DFT results

We ran RPBE + harmonic transition-state theory on rescaled r²SCAN geometries and vibrations on F migration by the interstitial mechanism in NiSi (Pnma) (on the way F takes a site of Si and pushes that atom out, in the slowest direction, along [100]) (remark: not checked against measurements; most of the impurity would be trapped at vacancies, so a measured diffusivity would be lower) and found that its base-10 logarithm of the diffusivity D (m²/s) at 100 °C is -16.0, its base-10 logarithm of the diffusivity D (m²/s) at 400 °C is -11.9, its base-10 logarithm of the diffusivity D (m²/s) at 800 °C is -10.0, its apparent activation energy of the diffusion coefficient at 400 °C is 0.69 eV and its log10 of the diffusion pre-exponential factor D0 (m²/s) at 400 °C is -6.7. When hexagonal Ba3Ga2Al3 (P63/mmc) (after r2SCAN structural relaxation) is calculated with r²SCAN + spin-orbit coupling + Boltzmann transport with a constant mean free path (remark: not checked against measurements), the orbital MR (B ⊥ I, Bλ = 100 T nm, three-axis average) is 2.0 %, the orbital MR (B ⊥ I, Bλ = 1000 T nm, three-axis average) is 50 %, the orbital Δρ/ρ (B ∥ I, three-axis average, Bℓ = 100 T nm) is 0.82 % and the orbital Δρ/ρ (B ∥ I, three-axis average, Bℓ = 1000 T nm) is 13 %. When a free-standing (110) nanofilm (thickness 0.63 nm) of cubic RhAl (Pm-3m) (3 layers of atoms, upper face decorated with ordered fluorine adatoms (8 nm⁻²), J ∥ [001], T = 300 K) is calculated with RPBE on rescaled r²SCAN geometries (remark: not checked against measurements), the ballistic Landauer conductance per unit width at μ − EF = -0.2 eV is 5.81 G₀/nm, the ballistic Landauer conductance per unit width at μ − EF = -0.1 eV is 5.41 G₀/nm, the ballistic Landauer conductance per unit width at μ − EF = +0.1 eV is 5.27 G₀/nm and the ballistic Landauer conductance per unit width at μ − EF = +0.2 eV is 4.99 G₀/nm. When H interstitial defect in amorphous InGaZnO4, cooling rate = 270 K/ps (realization no. 4 of the 168-atom cell) is calculated with r²SCAN + transition-state theory (remark: a learned potential made the glass; the activation energy is too high, to judge by measurements), the Ea from an Arrhenius fit of the defect diffusivity over 100–400 °C, charge state +1 is 1.32 eV and the log D0 (base 10, D0 in cm²/s) from the Arrhenius relation D = D0 exp(-Ea/kT), q = +1, 100 to 400 °C is -2.0. We ran HSE06 (relaxed in HSE06) on substitutional F at the O site in a-InGaZnO with In:Ga:Zn = 2:1:1 (in place of an O atom that had three In neighbors at 2.02, 2.06 and 2.12 Å, Fermi level at the bottom of the conduction band, with 1/2 F2 and 1/2 O2 as references) (remark: a learned potential made the glass; not checked against measurements; one site in one model; the ion has left its site, so it's more like an interstitial near a neutral vacancy) and found that its defect formation energy, q = -1 is -0.24 eV. When gaseous GaCl2Br (name: bromodichlorogallium) is calculated with ωB97M-V//ωB97X-D3(BJ), the energy of the relaxed cation relative to the cation at the neutral geometry is -0.48 eV and the E(anion//anion) − E(anion//neutral) is -1.40 eV. When TiCl4 on GaN(10-10) with full OH coverage of the top Ga atoms and full H coverage of the top N atoms (one per atom) (adsorbed as the whole molecule, 1.01 per square nanometre) is calculated with r²SCAN+rVV10 (remark: not checked against measurements), the adsorption energy (negative if bound) is -1.80 eV. We ran r²SCAN ΔSCF on an O atom (neighbours Zn at 1.99 Å (which has 5 O), In at 2.06 Å (5 O), In at 2.19 Å (6 O); 2.74 Å from the defect) at interstitial H (charge -1; as H on metal; nearest metals Ga at 1.6 Å, In at 2.2 Å, Zn at 3.2 Å, Zn at 3.3 Å and Zn at 3.3 Å) in a-In–Ga–Zn–O with cation ratio In:Ga:Zn = 3:1:2 (remark: not checked against measurements; a learned potential made the glass; usually not the lowest form at this charge; without the cell's charged background, about 0.2 eV higher per unit of positive charge) and found that its O 1s core-level binding energy shift relative to the O average in the defect-free film is -0.78 eV.